InGaZnO₄ with an amorphous structure, O atom (bonded to 1 In and 2 Zn; 3.45 Å from the defect) at an O vacancy (charge +2; the missing O was bonded to 1 In and 3 Zn; nearest metals Zn at 2.0 Å, Zn at 2.1 Å, In at 2.3 Å, Zn at 2.6 Å and In at 3.2 Å) / HSE06 on r²SCAN geometries (remark: such values missed their lab check; a learned potential made the glass) / quadrupole coupling C_Q of ¹⁷O -0.95 MHz